Simulation summary

B2GP-PLYP-D3(BJ)//ωB97X-D3(BJ) predicts that the gas-phase dissociation Hf(NMe2)3(SMe) → Hf(NMe2)3 + SMe (remark: not checked against measurements) has a dissociation energy at 0 K of 4.18 eV.